Computed values

HSE06 on r2SCAN geometries predicts that an O atom (bonded to 2 Ga and 1 Zn; 3.83 Å from the defect) at an O vacancy (charge 0; the missing O was bonded to 2 Ga and 1 Zn; nearest metals Ga at 1.5 Å, Ga at 1.6 Å, Zn at 1.9 Å, Ga at 3.5 Å and Zn at 3.5 Å) in amorphous In-Ga-Zn oxide (In:Ga:Zn = 1:3:2) (remark: such values missed their lab check; a learned potential made the glass) has a quadrupole coupling C_Q of ¹⁷O of -3.59 MHz.

HSE06 on r2SCAN geometries predicts that an O atom (bonded to 1 In and 2 Ga; 3.05 Å from the defect) at an O vacancy (charge +2; the missing O was bonded to 2 In and 1 Ga; nearest metals Ga at 2.4 Å, In at 2.4 Å, In at 2.4 Å, Zn at 3.0 Å and In at 3.6 Å) in amorphous In-Ga-Zn oxide (In:Ga:Zn = 1:2:1) (remark: such values missed their lab check; a learned potential made the glass) has a quadrupole coupling C_Q of ¹⁷O of 6.17 MHz.

r²SCAN gives an O atom (bonded to 1 In and 2 Zn; 3.64 Å from the defect) at an O vacancy holding one H (charge +1; as H on metal; the missing O was bonded to 1 In and 2 Zn; nearest metals Zn at 1.7 Å, Zn at 1.9 Å, In at 2.2 Å, Zn at 3.3 Å and Zn at 3.5 Å) in amorphous In-Zn-O with In:Zn = 1:1 (remark: such values missed their lab check; a learned potential made the glass) a quadrupole coupling C_Q of ¹⁷O of 4.66 MHz and a field-gradient asymmetry η of 0.20.

HSE06 on r2SCAN geometries predicts that an O atom (bonded to 3 Ga; 3.34 Å from the defect) at interstitial H (charge -1; as H on metal; nearest metals Ga at 1.6 Å, Zn at 2.5 Å, Zn at 3.0 Å, Zn at 3.1 Å and Zn at 3.2 Å) in amorphous Ga-Zn oxide (Ga:Zn = 2:1) (remark: such values missed their lab check; a learned potential made the glass; usually not the lowest form at this charge) has a quadrupole coupling C_Q of ¹⁷O of 6.04 MHz.

LAK on r2SCAN geometries predicts that an O atom (bonded to 3 In and 1 Ga; 2.75 Å from the defect) at interstitial H (charge -1; as H on metal; nearest metals Ga at 1.6 Å, Ga at 2.9 Å, In at 3.0 Å, Zn at 3.5 Å and Ga at 3.5 Å) in a-InGaZnO (In:Ga:Zn = 3:2:1) (remark: such values missed their lab check; a learned potential made the glass; usually not the lowest form at this charge) has a quadrupole coupling C_Q of ¹⁷O of -1.80 MHz.

LAK on r2SCAN geometries gives an O atom (bonded to 1 In, 1 Ga and 1 Zn; 2.85 Å from the defect) at an O vacancy (charge 0; the missing O was bonded to 2 Ga and 1 Zn; nearest metals Ga at 1.5 Å, Zn at 1.8 Å, In at 2.5 Å, Ga at 3.0 Å and Zn at 3.2 Å) in a-InGaZnO (In:Ga:Zn = 2:3:1) (remark: such values missed their lab check; a learned potential made the glass) a quadrupole coupling C_Q of ¹⁷O of 5.38 MHz.

HSE06 on r2SCAN geometries gives an O atom (bonded to 1 In and 3 Zn; 2.86 Å from the defect) at an O vacancy holding two H (charge +2; as one H on metal and a hydroxyl; the missing O was bonded to 2 In and 1 Zn; nearest metals Zn at 1.9 Å, In at 2.0 Å, In at 2.0 Å, In at 3.2 Å and Zn at 3.9 Å) in amorphous In-Zn oxide (In:Zn = 1:2) (remark: such values missed their lab check; a learned potential made the glass; the sign means little, as η is near 1) a quadrupole coupling C_Q of ¹⁷O of 2.15 MHz.

HSE06 on r2SCAN geometries predicts that an O atom (bonded to 1 In, 1 Ga and 2 Zn; 2.91 Å from the defect) at interstitial H (charge -1; as a hydroxyl; nearest metals Ga at 2.3 Å, Ga at 2.5 Å, Ga at 2.6 Å, Zn at 2.6 Å and In at 2.6 Å) in amorphous In-Ga-Zn oxide (In:Ga:Zn = 2:1:2) (remark: such values missed their lab check; a learned potential made the glass; metals trap two of the electrons, and in HSE06 such forms are almost never as stable as charge +1; includes a lasting rearrangement of the glass; the sign means little, as η is near 1) has a quadrupole coupling C_Q of ¹⁷O of 4.11 MHz.

LAK on r2SCAN geometries predicts that an O atom (neighbours In at 2.12 Å (which has 4 O), In at 2.13 Å (4 O), In at 2.28 Å (6 O), In at 2.40 Å (6 O); 2.31 Å from the defect) at an O vacancy (charge +2; the missing O was bonded to 2 In and 2 Zn; nearest metals Zn at 2.1 Å, In at 2.2 Å, In at 2.4 Å, Zn at 3.1 Å and In at 3.8 Å) in a-InGaZnO (In:Ga:Zn = 3:1:1) (remark: such values missed their lab check; a learned potential made the glass) has a quadrupole coupling C_Q of ¹⁷O of 2.47 MHz and a field-gradient asymmetry η of 0.42.

r²SCAN gives an O atom (bonded to 1 In, 1 Ga and 2 Zn; 3.05 Å from the defect) at an O vacancy with one H 3.0 Å away (charge -1; as H on metal; the missing O was bonded to 1 In and 2 Zn; the metals nearest to the vacant site are In at 1.5 Å, Zn at 1.7 Å, Zn at 2.6 Å, Ga at 3.1 Å and Zn at 3.1 Å) in amorphous In-Ga-Zn oxide (In:Ga:Zn = 1:1:4) (remark: such values missed their lab check; a learned potential made the glass; metals trap two of the electrons, and in HSE06 such forms are almost never as stable as charge +1) a quadrupole coupling C_Q of ¹⁷O of -2.13 MHz and a field-gradient asymmetry η of 0.80.

r²SCAN predicts that an O atom (bonded to 2 In and 1 Zn; 3.38 Å from the defect) at interstitial H (charge -1; as a hydroxyl; nearest metals Ga at 2.6 Å, In at 2.7 Å, In at 2.7 Å, Zn at 2.8 Å and Zn at 2.8 Å) in a-InGaZnO (In:Ga:Zn = 3:1:2) (remark: such values missed their lab check; a learned potential made the glass; metals trap two of the electrons, and in HSE06 such forms are almost never as stable as charge +1; includes a lasting rearrangement of the glass) has a quadrupole coupling C_Q of ¹⁷O of 4.85 MHz and a field-gradient asymmetry η of 0.52.

HSE06 on r2SCAN geometries gives an O atom (bonded to 1 Ga and 2 Zn; 3.96 Å from the defect) at interstitial H (charge -1; as a hydroxyl; nearest metals Zn at 2.2 Å, Zn at 2.4 Å, Zn at 2.4 Å, Zn at 2.5 Å and Zn at 2.6 Å) in amorphous Ga-Zn-O with Ga:Zn = 1:2 (remark: such values missed their lab check; a learned potential made the glass; metals trap two of the electrons, and in HSE06 such forms are almost never as stable as charge +1; includes a lasting rearrangement of the glass) a quadrupole coupling C_Q of ¹⁷O of 4.32 MHz.